Computed values

Within r2SCAN on HSE06 geometries, the W_Hf-v_Hf associate in HZO (Pc, no. 7) (polar orthorhombic phase, Hf and Zr in alternate (001) planes, charge -3, spin 1/2, about C1 symmetry, nucleus: Zr with 7 O at 1.94 to 2.46 Å, 3.87 Å from the atom with the most spin) is found to have a local spin population from Voronoi analysis of 0.004 electrons.
gaseous GeH2(GeH3) (name: (germyl)dihydridogermanium) was studied in G0W0@ωB97X-D3(BJ)//ωB97X-D3(BJ) (remark: not checked against measurements), where its binding energy of occupied level 1, counted from the highest, with levels of like energy grouped equals 8.3 eV, its binding energy of occupied level 2, counted from the highest, with levels of like energy grouped equals 10.6 eV, its binding energy of occupied level 3, counted from the highest, with levels of like energy grouped equals 10.9 eV, its binding energy of occupied level 4, counted from the highest, with levels of like energy grouped equals 12.0 eV, its binding energy of occupied level 5, counted from the highest, with levels of like energy grouped equals 12.4 eV and its binding energy of occupied level 6, counted from the highest, with levels of like energy grouped equals 12.8 eV.
Within PBEsol ΔSCF on r2SCAN+rVV10 geometries, a Cl atom (bonded to Hf; 4.6 Å above the adsorbate-free surface's top heavy atom) of intact adsorbed HfCl4 on SiO2(10-10) (α-quartz) hydroxylated with 7.6 vicinal silanols per nm² (coverage 0.76 per nm²) (remark: its lab check passed, but had no case like this) is found to have a binding energy Eb of the chlorine 2p3/2 level with respect to the vacuum level of the surface without adsorbates (calibrated to one measured line) of 204.55 eV.
the reaction Mo(CH3NCH2)* → Mo* + CH3NCH2* on Si-terminated Mo3Si(110) precovered with 17.7 Si per nm² (1.35 nm² cell) was studied in r2SCAN+rVV10//rev-vdW-DF2 (remark: the same calculation in rev-vdW-DF2 missed its lab check on clean surfaces' barriers; the barrier may be too high, as the path starts above the reactants' lowest state; the search may have missed a lower arrangement of the layer; only an estimate, as no saddle converged), where its difference in gas-referenced transition-state energy between the covered and clean surfaces (covered − clean) equals -0.26 eV.
Within PBEsol, the band of the antisymmetric Si-C stretch of CH3 bonded to Si (mixed with the rock of CH3 bonded to Si; the lower in wavenumber of 2 such; one mode per cell) at the reacting site after the step SiMe3Cl → SiMe3* + Cl* on bare Si(100), with buckled dimers (p(2×2)) (1.2 nm² cell) (remark: not checked against measurements; the product may have lower forms) is found to have an IR intensity per cell with the field normal to the surface of 0.2 km/mol.
An O atom (bonded to 3 Ga; 3.23 Å from the defect) at an O vacancy (charge +2; the missing O was bonded to 2 Ga and 1 Zn; nearest metals Ga at 1.8 Å, Zn at 2.4 Å, Ga at 2.5 Å, Ga at 3.2 Å and Ga at 3.5 Å) in non-crystalline Ga-Zn oxide of metal composition Ga:Zn = 5:1 was studied in r2SCAN (remark: such values missed their lab check; a learned potential made the glass), where its nuclear quadrupole coupling constant C_Q of ¹⁷O equals 4.02 MHz and its quadrupolar asymmetry parameter ηQ equals 0.15.
Within transition-state theory on PBEsol with r2SCAN+rVV10's prefactor, an isolated Y adatom on W(100) (remark: the same calculation in r2SCAN+rVV10 missed its lab check on barriers) is found to have a surface-diffusion hop rate per path, second-lowest-barrier direction, 25 °C of 3.9e-07 s⁻¹, a surface-diffusion hop rate per path, second-lowest-barrier direction, 100 °C of 0.0024 s⁻¹, a surface-diffusion hop rate per path, second-lowest-barrier direction, 250 °C of 51 s⁻¹ and a surface-diffusion hop rate per path, second-lowest-barrier direction, 400 °C of 13000 s⁻¹.
Within r2SCAN molecular dynamics, the recoil ejection of HfCl from the surface of reconstructed bare monoclinic HfO2(001) with O then replaced by 2 Cl at 2.8 per nm² (kick along the outward normal to the group HfCl as a whole with ligands that it shared with its neighbours, which has 4 Hf-O, 1 Hf-Cl and 1 Cl-Hf bonds to the surface and whose Hf lies 3.39 Å below the highest atom, 1.06 nm² cell at 0 K, one trajectory after a recoil of 17.78 eV, the departing fragment being the kicked atoms with any ligands that hung on them, less any that have broken away) (remark: may be off, as the trajectory didn't conserve energy well) is found to have a rise of the departing fragment at 141.91 fs of 3.50 Å, a rise of the departing fragment at 174.72 fs of 4.02 Å, a rise of the departing fragment at 204.72 fs of 4.50 Å, a rise of the departing fragment at 237.72 fs of 5.04 Å, a rise of the departing fragment at 267.72 fs of 5.51 Å and a rise of the departing fragment at 305.36 fs of 6.01 Å.
Within r2SCAN+rVV10, Nb 3-atom cluster supported on TiN(111) with a complete F layer occupying the next layer of N sites (lowest form found, including any reaction with the surface) (remark: this method missed its lab check; it reacts with the surface, and a lower structure may well be missing; an idealized termination) is found to have an energy gain per atom on clustering of isolated adatoms (positive if clustering is favorable) of 1.85 eV, a per-atom energy with the bulk metal as zero of 2.31 eV and a per-atom atomization energy of the supported cluster, to free atoms and the bare surface of 4.45 eV.
Cd on Sb's site in orthorhombic Sb2Se3 (Pnma) (on the 4c site with 6 Se neighbours at a mean 2.95 Å, in the growth that favours it most, with chemical potentials relative to the elements of -1.45 eV for Cd and -0.71 eV for Sb) was studied in r2SCAN+rVV10 with HSE06 band edges (remark: not checked against measurements), where its E_f(q = +1, EF = E_VBM) equals 0.42 eV, its E_f(q = -1, EF = E_VBM) equals 1.04 eV and its energy of defect formation with the Fermi level at the gap centre equals 0.33 eV.
SiH2Cl2* dissociation to SiHCl2* + H* on the Co/Si termination of CoSi(100), Cp-precovered at 1.9 nm⁻² (1.56 nm² cell) was studied in r2SCAN+rVV10//rev-vdW-DF2 (remark: not checked against measurements; the slab's lower magnetic state isn't used), where its ΔE of reaction with adsorbates at infinite separation equals -0.08 eV.
An ordered monolayer of the thiol C11H22S (R-SH → RS* + H*, R = undec-10-enyl, H* on a surface anion) on clean monoclinic ZrO2(-111) (4.51 molecules per nm², 2 per cell) was studied in rev-vdW-DF2 (remark: this kind of calculation missed its lab check; such changes were mostly too negative; protons moved, so the layer isn't quite the equation's product), where its work function change upon coating (vacuum level shift, no band bending) equals -0.35 eV.
Within B2GP-PLYP-D3(BJ)//ωB97X-D3(BJ), gaseous CoCp(PMe3) (name: (cyclopentadienyl)(trimethylphosphine)cobalt) (remark: not checked against measurements) is found to have a vertical ionization potential of 6.44 eV and an adiabatic IP of 6.26 eV.
An O atom (bonded to 3 In and 1 Ga; 3.34 Å from the defect) at an O vacancy holding two H (charge +2; as one H on metal and a hydroxyl; the missing O was bonded to 2 Ga and 1 Zn; nearest metals Ga at 1.8 Å, Ga at 1.9 Å, Zn at 2.6 Å, Ga at 2.9 Å and Ga at 3.7 Å) in a-InGaZnO (In:Ga:Zn = 1:4:1) was studied in HSE06 on r2SCAN geometries (remark: such values missed their lab check; a learned potential made the glass), where its nuclear quadrupole coupling constant C_Q of ¹⁷O equals -2.52 MHz.
Reacted SiMe3Cl (split into C3H9Si (on F) and Cl (on Ga)) on Ga2O3(010) (β phase) after fluorination, 2.9 terminal and 8.7 bridging F atoms per nm² (coverage 0.73 per nm²) was studied in r2SCAN on r2SCAN+rVV10 geometries (remark: the surface is metastable, as it has a lower form; other products may be lower), where its E_vac(with adsorbate) − E_vac(without adsorbate) equals -0.86 eV.
Within PBEsol + transition-state theory with r2SCAN vibrations, tetragonal Al3Hf (I4/mmm, no. 139) (stoichiometric crystal, D022 structure) (remark: the same calculation in r2SCAN missed its lab check on diffusion in compounds; a lower path may exist) is found to have an in-plane (basal) diffusion activation energy Q of Al at 300 °C (net atomic transport, not tracer) of 2.19 eV, a base-10 logarithm of the in-plane (basal) diffusion coefficient of Al for net transport rather than tracer motion, in cm²/s, at 100 °C of -31.6, a base-10 logarithm of the in-plane (basal) diffusion coefficient of Al for net transport rather than tracer motion, in cm²/s, at 300 °C of -21.3 and a base-10 logarithm of the in-plane (basal) diffusion coefficient of Al for net transport rather than tracer motion, in cm²/s, at 400 °C of -18.4.
A Cl atom (bonded to Si of the surface) of reacted ClF3 (split into Cl (on Si) and 3 × F (on Si)) on Si0.5Ge0.5(100) with Si–OH and Ge–H on every dimer, alternating sides along the dimer row (coverage 0.82 per nm²) was studied in PBEsol ΔSCF on r2SCAN+rVV10 geometries (remark: not checked against measurements; one random arrangement of the alloy; other products may be lower), where its Cl 2p3/2 chemical shift referenced to the chlorine atom bonded to 3 F in the free ClF3 molecule equals -8.23 eV.
An O atom (bonded to 1 Ga and 3 Zn; to 1 Ga and 2 Zn without the defect; 3.81 Å from the defect) at an O vacancy with one H 4.0 Å away (charge -1; as H on metal; the missing O was bonded to 2 Ga and 2 Zn; the metals nearest to the vacant site are Ga at 1.3 Å, Zn at 1.8 Å, Zn at 2.1 Å, Zn at 3.2 Å and Zn at 3.4 Å) in non-crystalline Ga-Zn oxide of metal composition Ga:Zn = 1:1 was studied in LAK on r2SCAN geometries (remark: such values missed their lab check; a learned potential made the glass; metals trap two of the electrons), where its nuclear quadrupole coupling constant C_Q of ¹⁷O equals 1.97 MHz.
Within RPBE//r2SCAN+rVV10, the reaction InCl(g) → InCl* (adsorption of a growth species) on clean InP(110) surface (1.47 nm² cell) (remark: not checked against measurements) is found to have a binding energy of the adsorbate (negative if bound) of -0.62 eV.
Within PBEsol + non-self-consistent spin-orbit coupling on rescaled r2SCAN geometries, an unsupported 0.71-nm-thick nanosheet with (001) faces, made of tetragonal Ru2Al3 (I4/mmm, no. 139) (5 atomic layers, both faces Al-terminated and cut 1.26 Å above the next Ru layer, 300 K, current along [010]) (remark: not checked against measurements) is found to have a ballistic conductance normalised to width of 4.55 G₀/nm, a Sharvin conductance per unit area of 0.494 ×10¹⁵ S/m², a per-area ballistic conductance ratio (G/A)/(G/A)_bulk of 1.01 and a σ/σ_bulk in the constant relaxation time approximation with τ = τ_bulk of 1.20.
structurally amorphous Ru65Mo35 (melt-quenched) was studied in PBEsol (remark: a learned potential made the glass), where its mass density equals 11.5 g/cm³.
The Hf_La-v_O associate in hexagonal lanthanum oxide (in its lowest form at each charge) was studied in HSE06 (remark: the supercell may bias an open shell's anisotropy; its two charges lie on unlike sites or axes; a charge isn't stable at this strain; not checked against measurements), where its (+2/+1) charge transition level above the VBM at +2% biaxial strain in the (001) plane equals 3.960 eV.
Within PBEsol ΔSCF on r2SCAN+rVV10 geometries, an O atom (in C5H4F3O2, which has no bond to the surface; bonded to C; accepting 2 H bonds from N; one of 2 alike) of reacted trifluoroacetylacetone (enol) (split into C5H4F3O2 (with no bond to the surface) and H (on N)) on β-Si3N4(0001) (6.0 NH2/nm², 6.0 NH/nm²) (coverage 0.67 per nm²) (remark: its lab check passed, but had no case like this; other products may be lower) is found to have a binding energy Eb of the oxygen 1s level with respect to the vacuum level of the surface without adsorbates (calibrated to one measured line) of 535.08 eV.
Co_C in cubic carbon (Fd-3m, no. 227) (net spin 2 μB at charge -1 and 3 μB at charge -2) was studied in HSE06 (remark: such values missed their lab check), where its Franck–Condon energy EFC in final charge state -1, from the ground-state geometry of initial charge state -2 equals 0.22 eV, its Huang–Rhys factor on the q = -1 potential energy surface, starting from the q = -2 structure equals 4.1, its effective harmonic phonon energy of the q = -1 potential energy curve in the -1/-2 configuration coordinate diagram equals 54 meV, its Franck–Condon energy EFC in final charge state -2, from the ground-state geometry of initial charge state -1 equals 0.23 eV, its Huang–Rhys factor on the q = -2 potential energy surface, starting from the q = -1 structure equals 4.2 and its effective harmonic phonon energy of the q = -2 potential energy curve in the -1/-2 configuration coordinate diagram equals 55 meV.